MACE-MPA-0 (machine-learned potential) gives La<sub>2</sub>FeAlO<sub>6</sub> (space group C2/m, No. 12) a volume of 11.9 Å³/atom. LDA predicts that Mn<sub>2</sub>OSeI<sub>2</sub> (space group Pmm2, No. 25) has a volume of 23.2 Å³/atom.